cluster of 4 iron atoms on hydroxylated monoclinic HfO₂(1̄11) with terminal and bridging OH densities of 2.3 and 2.3 per nm², lowest-energy structure found, unreacted with the surface / HSE06+D3(BJ)//r2SCAN+rVV10 (remark: the same calculation in r2SCAN+rVV10 missed its lab check) / E_b/n relative to isolated adatoms (positive = attractive): 0.42 eV / binding energy per atom relative to free atoms (positive = bound): 2.04 eV / fragmentation energy, N → 2 + 2 atoms, both fragments adsorbed: 0.71 eV
cluster of 4 silver atoms on a silanized, (101)-oriented α-cristobalite SiO₂ substrate with 2.4 trimethylsilyloxy and 2.4 OH groups per square nanometre, lowest-energy structure found, unreacted with the surface / PBEsol (remark: the same calculation in r2SCAN+rVV10 missed its lab check; an atom lies within the surface; may include a change of the surface itself; a cluster changed between flat and heaped in this method; the flat form isn't level) / E_b/n relative to isolated adatoms (positive = attractive): 1.30 eV / energy to remove one atom from the cluster as an isolated adatom: 1.97 eV
GaAs(110)-supported Mn_2 cluster (bare support), lowest-energy structure found, unreacted with the surface / r2SCAN+rVV10 (remark: this method missed its lab check; an atom lies within the surface; the heaped form may be barely stable, or a saddle) / E_b/n relative to isolated adatoms (positive = attractive): 0.10 eV / energy to remove one atom from the cluster as an isolated adatom: 0.19 eV / binding energy per atom relative to free atoms (positive = bound): 2.43 eV
adsorbed ruthenium cluster of 4 atoms on clean monoclinic WO₃(001), lowest-energy structure found, unreacted with the surface / r2SCAN+rVV10 (remark: this method missed its lab check; the flat form isn't level) / E_b/n relative to isolated adatoms (positive = attractive): 0.77 eV / ΔE per atom relative to bulk metal: 2.30 eV / binding energy per atom relative to free atoms (positive = bound): 4.37 eV / fragmentation energy, N → 2 + 2 atoms, both fragments adsorbed: 1.75 eV